{"formula": "orthorhombic CoBeB", "sg": "#62", "case": "Rh at infinite dilution", "xc": "DFT-r2SCAN", "solution energy of Rh on the Co site [eV]": -0.64, "Co-site substitutional solution enthalpy of Rh at solute saturation [eV]": 0.94, "volume change per Rh atom substituting for Co [Å3]": 5.0}